1. Sc2Ir2Ga3 in C2/m, 193Ir Mössbauer spectrum: r2SCAN quadrupole splitting (QS) at the Ir site 2.54 mm/s, principal EFG component Vzz at the Ir site 14.9 ×10²¹ V/m², iridium electric field gradient (EFG) asymmetry parameter 0.82
2. TaMnP in Pnma: r2SCAN energy of the lowest competing magnetic order relative to the lowest altermagnetic order 37 meV per magnetic atom
3. Sc4AuC2S in P-6m2: r2SCAN principal EFG component Vzz at the Au site 3.64 ×10²¹ V/m², gold electric field gradient (EFG) asymmetry parameter 0.00, Au quadrupolar coupling constant CQ (absolute value) 48.1 MHz, highest nuclear quadrupole resonance frequency of gold 24.1 MHz
4. TiV₂Ru₃ in #123: r2SCAN plasma energy ħω_p 3.79 eV, root-mean-square Fermi velocity 3.23 ×10⁵ m/s, electrical resistivity times electron MFP 13.3 ×10⁻¹⁶ Ω m², lowest Drude plasma frequency 3.23 eV, maximum plasma frequency 4.03 eV, ρλ product along the best axis 11.4 ×10⁻¹⁶ Ω m²
5. NbCoP in #62: r2SCAN TCW 379 K
6. ZrPd₆Au in #123, 197Au Mössbauer resonance: r2SCAN quadrupole splitting (QS) at the Au site 0.17 mm/s, principal EFG component Vzz at the Au site 1.62 ×10²¹ V/m², gold electric field gradient (EFG) asymmetry parameter 0.00
7. InGaSiF₆ in #156: r2SCAN √⟨u_c²⟩ of F at 298 K 0.253 Å, u_rms,⊥c(F, 298 K) 0.213 Å
8. Sr2CuOsO6 in I4/m: r2SCAN spin-wave stiffness coefficient 632 meV Å², exchange stiffness coefficient 2.1 pJ/m
9. AgIrF5 in C2/c: r2SCAN calculated E_gap with SO coupling 0.53 eV
10. SiC in #216, Si-vacancy-assisted migration of Si-site As, 3C, q=+1: r2SCAN (remark: With closed shells: In r2SCAN the search met a form with two or more host atoms on other elements' sites, 2.7 eV under the path's top; only the highest hops were relaxed with spin polarisation; At the saddle of hop 3, ⟨S²⟩ is above 1, so a quintet or higher spin is mixed in too; At the saddle of hop 3 the triplet is lower still, by 0.04 eV, so the defect may change its spin there; At the saddle of hop 2, ⟨S²⟩ is above 1, so a quintet or higher spin is mixed in too; At the saddle of hop 2, a fresh start with opposite moments came out 0.13 eV above the relaxed run, with a largest force of 0.38 eV/Å) migration energy along at least the [1 0 0] direction 5.64 eV
11. HgB4O7 in Pmn21: r2SCAN principal EFG component Vzz at the Hg site -7.60 ×10²¹ V/m², mercury electric field gradient (EFG) asymmetry parameter 0.42, Hg quadrupolar coupling constant CQ (absolute value) 71.1 MHz, highest nuclear quadrupole resonance frequency of mercury 36.6 MHz
12. α-CuAlCl₄: r2SCAN √⟨u_c²⟩ of Cu at 298 K 0.190 Å, u_rms,⊥c(Cu, 298 K) 0.192 Å, √⟨u_c²⟩ of Al at 298 K 0.135 Å, u_rms,⊥c(Al, 298 K) 0.145 Å, √⟨u_c²⟩ of Cl at 298 K 0.173 Å, u_rms,⊥c(Cl, 298 K) 0.170 Å
13. Ti₄MnGa₃ in #25: r2SCAN + SOC anisotropy constant K 0.054 MJ/m³, magnetocrystalline anisotropy energy 0.043 meV per magnetic atom
14. 4H silicon carbide (11-20) on eulytite-type bismuth germanate (100): r2SCAN+rVV10 with HSE06 band edges (remark: this method missed its lab check) conduction band step from Bi₄Ge₃O₁₂ to SiC -0.29 eV
15. K₃AgCu₂Br₈ in #164: HSE06 calculated electronic band gap 0.56 eV
16. Mo₂Si₄O₇(PO₄)₄ in #2, absolute temperature 300 K: r2SCAN+U lattice contribution to the thermal conductivity parallel to a 3.8 W/m-K, b-axis lattice thermal conductivity 1.5 W/m-K, c-axis lattice thermal conductivity 1.9 W/m-K
17. SrFeIrAs2 in I-4m2: r2SCAN principal EFG component Vzz at the Ir site 9.11 ×10²¹ V/m², iridium electric field gradient (EFG) asymmetry parameter 0.11, Ir quadrupolar coupling constant CQ (absolute value) 180 MHz, highest nuclear quadrupole resonance frequency of iridium 90.1 MHz
18. rutile TiO₂, B interstitial defect, under the most favorable growth conditions for the defect: r2SCAN with HSE06 band edges (remark: further charges may be stable) formation energy (charge +3, Fermi level at VBM) -8.85 eV, formation energy (charge +2, Fermi level at VBM) -5.58 eV
19. Ca6IrPt in P-31c: r2SCAN Ir quadrupolar coupling constant CQ (absolute value) 48.9 MHz, highest nuclear quadrupole resonance frequency of iridium 24.4 MHz, principal EFG component Vzz at the Pt site 2.27 ×10²¹ V/m², platinum electric field gradient (EFG) asymmetry parameter 0.00
20. BaY₂Si₂O₇F₂ in #2, La substitutional on Ba: r2SCAN with HSE06 band edges (2-/3-) triple acceptor level above the valence band 6.88 eV, (2-/3-) triple acceptor level below the conduction band 0.05 eV
21. LaMgB₃O₇ in #67, electron transport: HSE06 + SOC S (600 K, doping 1e+18 cm⁻³) -743 μV/K, S (600 K, doping 1e+19 cm⁻³) -544 μV/K, S (600 K, doping 1e+20 cm⁻³) -347 μV/K, S (600 K, doping 1e+21 cm⁻³) -156 μV/K
22. RbSmO₂ in #166, C substitutional on O, under the most favorable growth conditions for the defect: r2SCAN with HSE06 band edges (remark: further charges may be stable) formation energy (charge +3, Fermi level at VBM) -1.47 eV
23. Pb3ZrTi2O9 in Cm, Nb on Zr's site: r2SCAN with HSE06 band edges (remark: further charges may be stable) (+/0) donor level above the valence band 2.83 eV, (+/0) donor level below the conduction band 0.55 eV
24. 1T-TaSe₂/bismuth oxychloride monolayer junction: r2SCAN+rVV10 ΔE_vac on adding the sheet -0.005 eV
25. Fe₂SnBr₈ in #12: r2SCAN+U+rVV10 shifted to the HSE06 gap α at 589 nm (direct transitions only) 11 per μm
26. Ti₂V₁₁ in #166: r2SCAN + SOC anisotropy constant K 0.014 MJ/m³, magnetocrystalline anisotropy energy 0.0040 meV per magnetic atom
27. BaAlOsO₆ in #149, 189Os Mössbauer resonance: r2SCAN Mössbauer quadrupole coupling of osmium -30.47 mm/s, principal EFG component Vzz at the Os site -42.8 ×10²¹ V/m², osmium electric field gradient (EFG) asymmetry parameter 0.04
28. TiCo₂Pd in #123: r2SCAN + SOC orbital moment of Ti for c-axis magnetisation -0.002 μ_B, m_orb(Pd) for M ∥ a 0.002 μ_B
29. MgAl2Se4 on Bi2Se3: r2SCAN+rVV10 (remark: unreliable, as it has next to no gap) interfacial dipole -0.104 eV
30. Y₂Mo₄O₁₅ in #14, absolute temperature 300 K: r2SCAN frequency ω at which the normalized cumulative κL of 100 nm grains reaches 90% 208 cm^-1
31. m-HfO₂, Ag substitutional on Hf, under the most favorable growth conditions for the defect: r2SCAN with HSE06 band edges formation energy (charge -1, Fermi level at VBM) 5.35 eV, formation energy (charge -2, Fermi level at VBM) 7.58 eV, formation energy (charge -3, Fermi level at VBM) 10.61 eV
32. WO₂Cl₂ in #26, Cl antisite on the O site, Wyckoff 2a, (x, y, z) = (0, 0.49, 0.48), μi fixed by the compound's decomposition products: r2SCAN+rVV10 with HSE06 band edges (remark: further charges may be stable) E_form (EF at midgap) -0.10 eV